Computed values

compound & system & method & remark & result \\
\hline
regular Al–O bond near the Al$_{2}$O$_{3}$/As-terminated In$_{0.5}$Ga$_{0.5}$As(001) interface & 1.7 Å into the amorphous Al2O3 from interface 1, the upper As-terminated (001) face of In0.5Ga0.5As against Al2O3, total charge 0, reaction: Al-O + H2 → Al-H + H-O & DFT-r2SCAN & one path at one site in one model; may include a change elsewhere in the stack; not checked against measurements & forward reaction barrier 0.97 eV; activation energy for the reverse reaction, E$_{a}$,r 1.55 eV; total-energy change from initial to final state -0.58 eV \\
N vacancy near the interface of SiO$_{2}$ on the polar faces of GaN & 0.7 Å into the GaN from interface 2, the N face, (000-1), of GaN against SiO2, total charge +2, reaction: H in the N vacancy → the vacancy + H on a nearby anion & HISS & one path at one site in one model; may include a change elsewhere in the stack; not checked against measurements & forward reaction barrier 1.62 eV; activation energy for the reverse reaction, E$_{a}$,r 2.11 eV; total-energy change from initial to final state -0.48 eV \\
regular O atom near the interface of nitrided SiO2 on the polar faces of 4H-SiC & 1.5 Å into the amorphous SiO2 from interface 2, the C face, (000-1), of 4H-SiC against nitrided SiO2, total charge +1, reaction: H in a bond of the channel → H on the interface's O & HISS & one path at one site in one model; not checked against measurements & forward reaction barrier 0.62 eV; activation energy for the reverse reaction, E$_{a}$,r 1.74 eV; total-energy change from initial to final state -1.12 eV \\
a Si dangling bond (backed by three O) near the interface of SiO2 on Si0.5Ge0.5(001) strained to Si & 3.6 Å into the amorphous SiO2 from interface 2, total charge 0, reaction: Si-Cl + H2O → Si-OH + HCl & DFT-r2SCAN & one path at one site in one model; the reactants have a lower arrangement; not checked against measurements & forward reaction barrier 1.14 eV; total-energy change from initial to final state -0.20 eV \\
normal Si–O bond close to the interface of HfO$_{2}$/SiO$_{2}$ on Si(110) & 1.0 Å into the amorphous SiO2 from interface 1, the upper (110) face of Si against SiO2, total charge 0, reaction: among the atoms of Si-O + H2O, a step that breaks O-H and forms O-H, O-Hf and Si-O & DFT-HSE06 & one path at one site in one model; a more direct path may be much lower; an end point may not be fully relaxed; may include a change elsewhere in the stack; not checked against measurements & forward reaction barrier 0.69 eV; activation energy for the reverse reaction, E$_{a}$,r 0.36 eV \\
Ge dangling bond back-bonded to three Ge atoms near the GeO$_{2}$/Ge(110) interface & 0.9 Å into the Ge from interface 1, total charge 0, reaction: Ge• + H2 → Ge-H + H & HISS & one path at one site in one model; the released atom ends up bonded, not free; may include a change elsewhere in the stack; not checked against measurements & forward reaction barrier 1.17 eV; activation energy for the reverse reaction, E$_{a}$,r 1.09 eV; total-energy change from initial to final state 0.07 eV \\
oxygen vacancy near the a-Hf$_{0.5}$Zr$_{0.5}$O$_{2}$/a-SiO$_{2}$ interface & 5.6 Å into the amorphous Hf0.5Zr0.5O2 from interface 1, total charge +1, reaction: H in the O vacancy → the vacancy + H on a nearby anion & DFT-r2SCAN & one path at one site in one model; an end point may not be fully relaxed; may include a change elsewhere in the stack; a lower spin state wasn't relaxed; not checked against measurements & forward reaction barrier 2.52 eV; activation energy for the reverse reaction, E$_{a}$,r 0.41 eV; total-energy change from initial to final state 2.10 eV \\
oxygen vacancy near the a-Al$_{2}$O$_{3}$/a-SiO$_{2}$ interface & 6.1 Å into the amorphous SiO2 from interface 1, total charge 0, reaction: among the atoms of Si-Si + a free H atom, a step that forms Si-H & DFT-HSE06 & one path at one site in one model; a more direct path may be much lower; not checked against measurements & forward reaction barrier 0.06 eV; activation energy for the reverse reaction, E$_{a}$,r 3.45 eV \\
a Si dangling bond (backed by two O and one Si) near the interface of SiO2 on Si(110) & 1.4 Å into the amorphous SiO2 from interface 1, total charge 0, reaction: Si-Cl + H2O → Si-OH + HCl & DFT-HSE06 & one path at one site in one model; a higher saddle may be missing; not checked against measurements & forward reaction barrier 1.10 eV; activation energy for the reverse reaction, E$_{a}$,r 1.10 eV \\
regular Si-O bonding site near the all-amorphous interface of Y$_{2}$O$_{3}$ on SiO$_{2}$ & 0.7 Å into the amorphous SiO2 from interface 1, total charge 0, reaction: Si-O + H2 → Si-H + H-O & RPBE & one path at one site in one model; may include a change elsewhere in the stack; not checked against measurements & forward reaction barrier 1.26 eV; activation energy for the reverse reaction, E$_{a}$,r 1.29 eV; total-energy change from initial to final state -0.03 eV \\
native O atom near the a-Al$_{2}$O$_{3}$/SnO(001) interface & 2.6 Å into the amorphous Al2O3 from interface 2, total charge +1, reaction: O-H → H on another O, sought towards the channel's middle & r2SCAN+rVV10 & one path at one site in one model; not checked against measurements & forward reaction barrier 0.03 eV; activation energy for the reverse reaction, E$_{a}$,r 1.18 eV; total-energy change from initial to final state -1.15 eV \\
C3≡Si• dangling bond near the Al$_{2}$O$_{3}$/4H-SiC(0001) interface & 0.9 Å into the 4H-SiC from interface 1, the Si face, (0001), of 4H-SiC against Al2O3, total charge 0, reaction: Si-H → bare Si + H on a nearby anion & DFT-HSE06 & one path at one site in one model; this method missed its lab check & forward reaction barrier 2.35 eV; activation energy for the reverse reaction, E$_{a}$,r 0.15 eV; total-energy change from initial to final state 2.20 eV \\